DFT results

Formula  Space group  Theory  Density of states within about 0.2 eV of the Fermi level [states/eV per atom]
TaNbAl$_6$  C2/m  r²SCAN+SOC  0.121
MoPt  Pm-3m  DFT (r2SCAN)  1.569